First-principles data

Q: What does DFT (PBEsol) give for B4 magnesium selenide (-0.75% biaxial strain parallel to (11-20))?
A: The mean atomic volume is 26 A^3/atom.

Task: estimate the PET-OMAD-S (machine-learned potential) result for YPt₂Li (space group I4/mmm).
Answer: mean atomic volume 17 A^3/atom